DFT results

compound; theory; remark; result
FeRh (111) [Pm-3m]/Zr (0001) [P63/mmc] interface; r2SCAN+rVV10; -; "work of separation 4.78 J/m²; shortest distance across 2.36 Å; contact potential 0.26 eV"
SrP (10-10) [P-62m]/BAs (110) [F-43m] interface; r2SCAN+rVV10; -; "work of separation 1.46 J/m²; shortest distance across 2.04 Å; interface dipole -2.46 eV"
F-43m SiC(110) on P-3m1 MgI2(0001); r2SCAN+rVV10; -; "work of separation 0.24 J/m²; shortest distance across 3.49 Å; interface dipole 0.31 eV"
Nb (110) [Im-3m]/MgAl2O4 (110) [Fd-3m] interface; r2SCAN+rVV10; this method failed a lab check: work of separation; work of separation 1.91 J/m²
Nb2O5 (100) [C2/c]/AlF3 (0001) [R-3c] interface; r2SCAN+rVV10; -; "work of separation 1.37 J/m²; shortest distance across 1.76 Å; interface dipole -1.85 eV"
Cu2GeSe3 (010) [Cc]/La2Hf2O7 (110) [Fd-3m] interface; r2SCAN+rVV10; -; "work of separation 0.82 J/m²; shortest distance across 1.80 Å; interface dipole 1.06 eV"
Ni2B (101) [I4/mcm]/KrF2 (101) [I4/mmm] interface; r2SCAN+rVV10; this method failed a lab check: work of separation; work of separation 3.15 J/m²
NiAl(110) on Ga-ended Ti2GaC(0001) (211 MAX structure); r2SCAN+rVV10; -; "work of separation 2.79 J/m²; work of adhesion (at most twice the metal's surface energy) 2.79 J/m²; contact angle 67 degrees; spacing 2.10 Å"
Rb2HgO2 (001) [I4/mmm]/NiO (100) [Fm-3m] interface; r2SCAN+rVV10; -; "work of separation 0.46 J/m²; shortest distance across 2.43 Å; interface dipole -2.77 eV"
Fm-3m Ni(111) on P63/mmc Pt2Si3(0001); r2SCAN+rVV10; -; "work of separation 3.66 J/m²; shortest distance across 2.16 Å; contact potential 0.42 eV"
MoS2 (0001) [R3m]/RuAs2 (001) [Pnnm] interface; r2SCAN+rVV10; -; "work of separation 0.74 J/m²; shortest distance across 2.38 Å; interface dipole 0.25 eV"
HgCdTe2 (100) [P-4m2] [zincblende (110)]/SrNiF6 (10-10) [R-3m] interface; r2SCAN+rVV10; -; "work of separation 0.69 J/m²; shortest distance across 2.17 Å; interface dipole -2.67 eV"